First-principles data

## CuCr2O4 (I41/amd)
G0W0@HSE06 results
minimum direct quasiparticle gap within a single spin channel (G_0W_0, HSE06 starting point): 2.82 eV
CBM spin splitting ΔE_CBM (G₀W₀/HSE06): 1.60 eV
G0W0 quasiparticle band gap with an HSE06 starting point: 2.69 eV
splitting between majority- and minority-spin valence band edges in HSE06-based G0W0: 1.15 eV

## Hf2Ti2C3 (C2/m), (31-1) surface
r2SCAN results
WF: 3.65 eV

## MgNa₂O₈S₂ (P3̄)
HSE06 results
calculated E_g: 7.19 eV

## Li4ZnN2 (R-3m)
AFQMC on cohesion (with the RPA's size correction) results
atomisation energy per atom calculated with AFQMC: 2.99 eV per atom
fraction of the cohesive energy due to electron correlation: 52.2 %